First-principles data

Compound  Case  Method  Remark  Band position (harmonic approximation) [cm⁻¹]
(101) surface of α-cristobalite SiO2 with 4.9 Q³ silanols/nm²  band of the O-H stretch of weakly hydrogen-bonded OH bonded to Si (one mode per cell) at the reacting site after the step O-H* + SiMe3(NC4H8) → O-SiMe2(NC4H8)* + CH4, in-plane cell area of 1.6 nm²  rev-vdW-DF2  such values missed their lab check in r2SCAN+rVV10; the product may have lower forms  3559